formula & space group & case & method & result \\
\hline
paramontroseite VO2 & Pnma & - & PBEsol+DMFT & maximum PM-phase persistent d-shell moment 0.711 Bohr magnetons; largest instantaneous d-shell magnetic moment 1.585 Bohr magnetons \\
GaO$_3$Ti & R3c & - & PBEsol+DMFT & maximum PM-phase persistent d-shell moment 0.958 Bohr magnetons; largest instantaneous d-shell magnetic moment 1.313 Bohr magnetons \\
Al$_3$InMo$_2$Sc & Fmm2 & - & PBEsol+DMFT & maximum PM-phase persistent d-shell moment 0.142 Bohr magnetons; largest instantaneous d-shell magnetic moment 1.754 Bohr magnetons; mass enhancement m*/m 1.105 \\
VMo4GeSi2 & I4/mcm & (101) surface, 4.3 Å film & PBEsol+DMFT & maximum PM-phase persistent d-shell moment 0.146 Bohr magnetons; largest instantaneous d-shell magnetic moment 1.838 Bohr magnetons; mass enhancement m*/m 1.137 \\
NiO$_4$W & P2$_1$/c & (010) facet, 9.3 Å thick film & PBEsol+DMFT & maximum PM-phase persistent d-shell moment 1.869 Bohr magnetons; largest instantaneous d-shell magnetic moment 1.911 Bohr magnetons \\
Z phase (CrNTa) & - & - & PBEsol+DMFT & maximum PM-phase persistent d-shell moment 0.103 Bohr magnetons; largest instantaneous d-shell magnetic moment 1.873 Bohr magnetons; mass enhancement m*/m 1.190 \\
C15 Co$_2$Nb & Fd-3m & Pt on the Nb site, site fraction 1/8 & PBEsol+DMFT & maximum PM-phase persistent d-shell moment 0.366 Bohr magnetons; largest instantaneous d-shell magnetic moment 1.762 Bohr magnetons \\
Cu$_4$Ni$_3$ & C2/m & - & PBEsol+DMFT & maximum PM-phase persistent d-shell moment 0.343 Bohr magnetons; largest instantaneous d-shell magnetic moment 1.001 Bohr magnetons; mass enhancement m*/m 2.119 \\